We ran r2SCAN on tetragonal HfCuSiP in P4/nmm, no. 129 and found that its calculated band-gap energy is 0.00 eV. When Cu3S2 in R32 (on the lattice of Pd3S2) is calculated with r2SCAN, the avg. NN distance r_NN is 2.398 Å and the avg. NN distance at the Cu site (8 neighbors) is 2.619 Å. When orthorhombic Pb3GeS4 in Amm2, no. 38 is calculated with LDA (remark: doubtful), the directionally averaged hole effective mass (harmonic mean) is 0.176 m₀. When orthorhombic Ir-Pt-Fe compound IrPt2Fe in Pmmm, no. 47 is calculated with LDA (remark: not the ground state), the magnetic moment per atom is 0.73 Bohr magnetons per atom. We ran SevenNet-0 (machine-learned potential) on NiWO4 in P2/c (+2% biaxial strain in the (001) plane) (remark: not the ground state) and found that its lowest optical phonon frequency at Γ (imaginary shown as negative) is 89.04 cm^-1. We ran PBEsol on hexagonal Ti4AlC2As in P-6m2, no. 187 and found that its density of states N(E) averaged over approximately E_F ± 0.2 eV is 0.530 states/eV per atom. When cubic Ru-Zn compound RuZn6 in Fm-3m, no. 225 is calculated with PET-MAD-S 1.6 (machine-learned potential) (remark: without LO-TO splitting), the highest Γ-point phonon frequency is 266 cm^-1. When tetragonal Ca3ZnN2O in P4/mmm, no. 123 is calculated with vdW-DF2, the cell volume per atom is 16.3 Å³ per atom. When titanite-type CaGe2O5 in C2/c is calculated with SevenNet-0 (machine-learned potential), the lowest optical phonon frequency at Γ (imaginary shown as negative) is 78.87 cm^-1. We ran HISS on tetragonal BeSe (beryllium selenide) in P4/nmm, no. 129 and found that its calculated band-gap energy is 3.94 eV. When BeSe (F-43m) is measured, the band gap is 4.2 eV. When CaCu2Sn2 in C2/m is calculated with PET-MAD-S 1.6 (machine-learned potential), the lowest optical phonon frequency at Γ (imaginary shown as negative) is 88.60 cm^-1. We ran N12 on tetragonal Ag-Cu compound AgCu in P4/mmm, no. 123 (remark: without LO-TO splitting) and found that its highest Γ-point phonon frequency is 196 cm^-1.